r²SCAN+rVV10//rev-vdW-DF2 run on reaction Ir(CH2CHCHCH2)(Cp)* + O* → Ir(cyclo[CCHCHCHCH])(CH2CHCHCH2)* + OH* on Ir(211) precovered with 7.7 O per nm², cell cross-section 1.82 nm^2 (remark: the same calculation in rev-vdW-DF2 missed its lab check on clean surfaces' barriers; the clean surface's cell may differ in width) finished: change in apparent activation energy relative to the clean surface, both measured from the gas phase = 2.68 eV
r²SCAN+rVV10//rev-vdW-DF2 run on the reaction N2H4* → 2 NH2* on Ru(10-15) precovered with 1.8 PhEt per nm², 1.69 nm² cell, PhEt: ethylbenzene (remark: the same calculation in rev-vdW-DF2 missed its lab check on clean surfaces' barriers; the clean surface's cell may differ in width) finished: change in apparent activation energy relative to the clean surface, both measured from the gas phase = 0.68 eV